Calculated properties

Within r2SCAN, cadmium selenochromite (Fd3̄m, cubic) (in the CdCr₂S₄ lattice) is found to have a magnetic moment of 0.86 μ_B/atom. Experiment gives unstrained CdCr2Se4 (spinel, Fd-3m) a saturation moment per atom of 0.771 μB (4 K). elpasolite FeNaK₂F₆ was studied in HSE06, where its magnetic moment equals 0.50 μ_B/atom. Within PBEsol, CaTiAsCl (Pmm2) (remark: doubtful) is found to have a magnetic moment of 0.48 μ_B/atom. Within PBEsol, Fe₆ZrSi₆ (P6/mmm, hexagonal) is found to have a magnetic moment of 0.00 μ_B/atom.